[r²SCAN] Co2Pd2Ni3 (R3m): formation energy = 0.08 eV per atom